r2SCAN+SOC gives NbNi2Pt8 [C2/m] a μ_orb of Nb (spins ∥ [403]) of 0.001 μB, a μ_orb of Ni (spins ∥ [403]) of 0.037 μB, a m_orb(Nb) for M ∥ b of -0.018 μB and a m_orb(Ni) for M ∥ b of 0.034 μB.

r2SCAN+SOC gives ScMnPd6 [P4/mmm] a Mn orbital magnetic moment (spin quantization axis along c) of 0.012 μB and a local orbital moment on Mn for spin quantisation along the a axis of 0.013 μB.

r2SCAN+SOC gives Co2Pt [C2/m] a platinum orbital moment m_orb for the [0.96 0 1] spin direction of 0.089 μB and a m_orb(Pt) for M ∥ b of 0.103 μB.

r2SCAN+SOC gives Sc3MnAl3Ge2 [P-62m] a Mn orbital magnetic moment (spin quantization axis along c) of 0.018 μB and a local orbital moment on Mn for spin quantisation along the a axis of 0.017 μB.

r2SCAN+SOC gives MnPd9Sb2 [P4/mmm] a Mn orbital magnetic moment (spin quantization axis along c) of 0.014 μB and a local orbital moment on Mn for spin quantisation along the a axis of 0.015 μB.

r2SCAN+SOC predicts that Fe5Al [Cmmm] has a local orbital moment on Al for spin quantisation along the a axis of -0.002 μB and a m_orb(Al) for M ∥ b of -0.002 μB.

r2SCAN+SOC gives FeRu3Ga2 [P4/mmm] a μ_orb of Fe (spins ∥ [1 −1 0]) of 0.054 μB and a Fe orbital magnetic moment (spin quantization axis along c) of 0.056 μB.

r2SCAN+SOC predicts that Ta6Cr5Ru [Immm] has a m_orb(Ru) for M ∥ b of 0.009 μB and a local orbital moment on Ru for spin quantisation along the a axis of 0.009 μB.

r2SCAN+SOC gives CoNi2InC [P4/mmm] an In orbital magnetic moment (spin quantization axis along c) of -0.003 μB, a C orbital magnetic moment (spin quantization axis along c) of -0.004 μB, a local orbital moment on Co for spin quantisation along the a axis of 0.026 μB and a local orbital moment on In for spin quantisation along the a axis of -0.001 μB.

r2SCAN+SOC gives Nb4Mo3Mn [P4/mmm] a Mn orbital magnetic moment (spin quantization axis along c) of 0.008 μB and a local orbital moment on Mn for spin quantisation along the a axis of 0.011 μB.

r2SCAN+SOC gives TiCoPt2 [P4/mmm] a Ti orbital magnetic moment (spin quantization axis along c) of -0.010 μB and a local orbital moment on Co for spin quantisation along the a axis of 0.044 μB.

r2SCAN+SOC gives CoIr3 [Pmmn] a local orbital moment on Co for spin quantisation along the a axis of 0.075 μB and a m_orb(Co) for M ∥ b of 0.050 μB.